| crystal | symmetry | functional | theoretical smallest direct gap [eV] |
|---|---|---|---|
| α-GeTe | R3m | HSE06@PBE | 1.052 |